Computed values

When amorphous SiBaMgON (24.1 at.% Si, 17.5 at.% Ba, 2.2 at.% Mg, 32.6 at.% O and 23.6 at.% N) is calculated with r2SCAN with HSE06's shift (remark: a learned potential made the glass), the calculated E_Tauc is 3.95 eV and the n (λ = 633 nm) is 1.868.

We ran r2SCAN+rVV10 on amorphous Al-La-Sc-O (cation ratio Al:La:Sc = 62:31:7) (remark: a learned potential made the glass) and found that its mass density is 4.398 g/cm^3, its Young's modulus E is 110 GPa, its average number of nearest neighbors per cation is 5.24, its average bond length d_avg is 2.101 Å and its formation energy is -3.45 eV per atom.

We ran r2SCAN+rVV10 on amorphous titanium tantalum barium oxide (Ta/(Ti+Ta+Ba) = 0.19, Ba/(Ti+Ta+Ba) = 0.07) (remark: a learned potential made the glass) and found that its mass density is 5.020 g/cm^3, its Young's modulus E is 114 GPa, its average number of nearest neighbors per cation is 5.95, its average bond length d_avg is 2.049 Å and its formation energy is -3.27 eV per atom.

We ran r²SCAN on amorphous zirconium aluminum tantalum oxide (Al/(Zr+Al+Ta) = 0.34, Ta/(Zr+Al+Ta) = 0.07) (remark: a learned potential made the glass) and found that its static relative permittivity εr is 16.8.

We ran r2SCAN with HSE06's shift on amorphous Ti67Ta22Ge11 oxide (remark: a learned potential made the glass) and found that its calculated E_Tauc is 4.19 eV and its n (λ = 633 nm) is 2.274.

We ran r2SCAN+rVV10 on amorphous silicon phosphorus lanthanum calcium oxide (P/(Si+P+La+Ca) = 0.2, La/(Si+P+La+Ca) = 0.12, Ca/(Si+P+La+Ca) = 0.1) (remark: a learned potential made the glass) and found that its mass density is 2.992 g/cm^3, its Young's modulus E is 59.1 GPa, its average number of nearest neighbors per cation is 4.50, its average bond length d_avg is 1.862 Å and its formation energy is -2.99 eV per atom.

When amorphous SiAlON (33.6 at.% Si, 7.4 at.% Al, 20.7 at.% O and 38.4 at.% N) is calculated with r²SCAN (remark: a learned potential made the glass), the static relative permittivity εr is 7.77.

When amorphous Ge35As9Se56 is calculated with r2SCAN with HSE06's shift (remark: a learned potential made the glass; this method failed a lab check: Tauc gap, between like materials), the calculated E_Tauc is 1.31 eV.

We ran r2SCAN+rVV10 on amorphous Te-Se-Ge (16 at.% Se and 8 at.% Ge, balance Te) (remark: a learned potential made the glass) and found that its mass density is 5.422 g/cm^3, its Young's modulus E is 18.3 GPa, its mean coordination is 2.35, its average bond length d_avg is 2.722 Å and its formation energy is 0.0740 eV per atom.

We ran r2SCAN+rVV10 on amorphous IGZO (Zn:In:Ga = 50:29:21) (remark: a learned potential made the glass) and found that its mass density is 5.897 g/cm^3, its Young's modulus E is 98.0 GPa, its average number of nearest neighbors per cation is 4.61, its average bond length d_avg is 2.023 Å and its formation energy is -1.72 eV per atom.

We ran r²SCAN on amorphous LaYAlON (23.9 at.% La, 10.6 at.% Y, 9.8 at.% Al, 34 at.% O and 21.7 at.% N) (remark: a learned potential made the glass) and found that its static relative permittivity εr is 23.2.

We ran r2SCAN with HSE06's shift on amorphous indium silicon zinc oxide (Si/(In+Si+Zn) = 0.26, Zn/(In+Si+Zn) = 0.12) (remark: a learned potential made the glass) and found that its n (λ = 633 nm) is 1.917.

We ran r2SCAN+rVV10 on amorphous Sn78In14Zn8 oxide (remark: a learned potential made the glass) and found that its mass density is 6.552 g/cm^3, its Young's modulus E is 129 GPa, its average number of nearest neighbors per cation is 5.77, its average bond length d_avg is 2.081 Å and its formation energy is -1.75 eV per atom.

When amorphous In79Sn15Si6 oxide is calculated with r2SCAN+rVV10 (remark: a learned potential made the glass), the mass density is 6.573 g/cm^3, the Young's modulus E is 104 GPa, the average number of nearest neighbors per cation is 5.54, the average bond length d_avg is 2.119 Å and the formation energy is -1.85 eV per atom.

When amorphous silicon lanthanum oxide (La/(Si+La) = 0.37) is calculated with r2SCAN with HSE06's shift (remark: a learned potential made the glass), the n (λ = 633 nm) is 1.725.

We ran r2SCAN with HSE06's shift on amorphous Si91Zr9 oxynitride with 7% N (remark: a learned potential made the glass) and found that its calculated E_Tauc is 5.89 eV and its n (λ = 633 nm) is 1.550.